DFT results

Within DFT-PBEsol, monoclinic ordered AgGa0.5Al0.5O2 (C2/m) (at 10 GPa) is found to have a hole mass (harmonic mean over directions) of 1.104 m_e. Within DFT-PBE, tetragonal ordered Sn0.5Ge0.5O2 (I4_1md) (+3% biaxial strain in the (001) plane) is found to have a hole mass (harmonic mean over directions) of 1.532 m_e, an energy relative to the unstrained cell of 15.13 meV/atom and a mean in-plane stress, positive in tension of 6.915 GPa. Within DFT-PBE, monoclinic silver gold sulfide AgAu3S2 (C2/m) (remark: doubtful: the gap is so narrow that the bands may be inverted) is found to have a hole mass (harmonic mean over directions) of 1.690 m_e. A 2D form of lead tin oxide PbSnO2 (+0.8% biaxial strain in its plane) was studied in WC, where its hole mass (harmonic mean over directions) equals 2.761 m_e, its energy relative to the unstrained cell equals 0.943 meV/atom and its mean in-plane stress, positive in tension equals 0.477 N/m. Cd5ZnS6 (R3) was studied in PBE+D3(BJ), where its hole mass (harmonic mean over directions) equals 0.357 m_e. Within PBE+D3(BJ), monoclinic ordered In0.5Ga0.5S0.5Se0.5 (Pm) is found to have a hole mass (harmonic mean over directions) of 0.243 m_e. rhombohedral lithium bismuth niobium oxide Li2BiNbO6 (R3) was studied in DFT-PBE (remark: doubtful), where its hole mass (harmonic mean over directions) equals 2.554 m_e. Within DFT-PBEsol, tetragonal ordered Hf0.5Zr0.25Ti0.25O2 (I-4) (-1.2% biaxial strain in the (100) plane) (remark: doubtful) is found to have a hole mass (harmonic mean over directions) of 1.556 m_e. Within PW91, tetragonal magnesium tin nitride MgSnN2 (I-42d) is found to have a hole mass (harmonic mean over directions) of 0.356 m_e. Within DFT-PBE, orthorhombic GeO6Ti2 (C222) (remark: doubtful) is found to have a hole mass (harmonic mean over directions) of 2.339 m_e. Within mBJ, ScInO3 (R32) (+2% biaxial strain in the (0001) plane) is found to have a hole mass (harmonic mean over directions) of 1.792 m_e. Within DFT-PBEsol, K3Na3Au6As4 (Cm) (remark: doubtful: the gap is so narrow that the bands may be inverted) is found to have a hole mass (harmonic mean over directions) of 0.175 m_e.